{"formula": "rock salt hafnium mononitride", "sg": "#225", "case": "external pressure of 4.5 GPa", "observed": "HfN (Fm-3m) at ambient pressure: band gap = 0 eV (a metal, no gap)", "xc": "LDA", "calculated bandgap [eV]": 0.00}